{"formula": "BeMgSe₂", "sg": "Cm, #8", "xc": "r²SCAN shifted to the HSE06 gap", "refractive index at long wavelengths": 2.23, "electronic permittivity": 4.96, "refractive index at 589 nm": 2.31, "birefringence at long wavelengths": 0.014, "birefringence at 589 nm": 0.018, "Abbe number": 21}
{"formula": "HfZrN2I2", "sg": "Pmm2", "xc": "r²SCAN+rVV10", "volume [Å³/atom]": 24.0}
{"formula": "U₃Tl₂RbSe₈", "sg": "Cm, #8", "xc": "r²SCAN+rVV10", "calculated band gap [eV]": 0.00}
{"formula": "SnHgTl₂S₄", "sg": "I4̄2m, #121", "case": "Mössbauer hyperfine parameters of 119Sn", "xc": "r²SCAN+rVV10", "isomer shift against CaSnO3 or SnO2 (Sn) [mm/s]": 1.38, "quadrupole splitting (Sn) [mm/s]": 0.26, "field gradient Vzz (Sn) [×10²¹ V/m²]": -3.15, "field gradient's asymmetry (Sn)": 0.00}
{"formula": "Pt₃MnCa₂Si₄", "sg": "P4̄m2, #115", "xc": "r²SCAN", "resistivity times mean free path along worst axis [×10⁻¹⁶ Ω m²]": 41.1}
{"formula": "Zn₆YBa₂", "sg": "P6/mmm, #191", "xc": "r²SCAN", "resistivity times mean free path along worst axis [×10⁻¹⁶ Ω m²]": 16.7}
{"formula": "KCu2TaSe4", "sg": "Ama2", "xc": "r²SCAN+rVV10", "electron density of states mass [m_e]": 2.9, "effective density of conduction states at 300 K [per cm³]": 1.3e+20, "distance to the next conduction band [eV]": 0.00, "hole mass [m_e]": 1.2, "hole density of states mass [m_e]": 1.9, "effective density of valence states at 300 K [per cm³]": 6.7e+19}
{"formula": "MgIrSn", "sg": "Pnma", "case": "193Ir Mössbauer spectrum", "xc": "r²SCAN", "isomer shift against Ir metal (Ir) [mm/s]": -0.40}
{"formula": "In₇Au₂Ba₃", "sg": "R3̄m, #166", "xc": "r²SCAN", "unscreened plasma energy of free electrons [eV]": 4.45, "least unscreened plasma energy over polarisations [eV]": 4.13, "lowest plasmon [eV]": 10.14, "plasmonic quality −ε1/ε2 at 633 nm": 0.54, "sunlight absorbed by an opaque piece [%]": 33, "daylight through a 10 nm film [%]": 27}
{"formula": "CuVP2S6", "sg": "P1", "xc": "r²SCAN+rVV10", "gap slope with pressure [meV/GPa]": -39.4, "calculated gap slope with log volume [eV]": 1.14, "calculated least direct gap slope with log volume [eV]": 1.09, "log moment slope with log volume": 0.17, "hydrostatic bulk modulus [GPa]": 28.8}
{"formula": "Pu₂LiRb₃Se₆", "sg": "C2/m, #12", "xc": "r²SCAN+rVV10", "hole mass (along b) [m_e]": 5.3, "hole mass (at 2° from a) [m_e]": 6.3, "hole mass (at 2° from the normal to the ab plane) [m_e]": 33}
{"formula": "Fr2O", "sg": "R-3m", "xc": "r²SCAN+rVV10", "volume [Å³/atom]": 34.6}